First-principles data

According to r2SCAN, Ge at the Pb position in tetragonal TiPbO₃ (1 in 8) has a unit cell dimension a of 3.820 Å, a c-axis length of 4.553 Å, an average distance from the dopant site to its 8 nearest neighbors of 2.570 Å and a volumetric strain based on volume per atom of 0.323 %.
According to rev-vdW-DF2, an isolated sheet of PdNbTe₂ (space group P2₁/c, no. 14) (1 layer) has a vacuum work function of 4.52 eV.
At the HSE06 level, Y₄Si₃GeO₁₄ (space group P2₁, no. 4) shows an average volume per atom of 12.4 Å^3/atom.
At the rev-vdW-DF2 level, Ta4MoSe10 (space group Cm) shows an electronic DOS in a window of about ±0.4 eV centered on the Fermi energy of 0.547 states/eV per atom.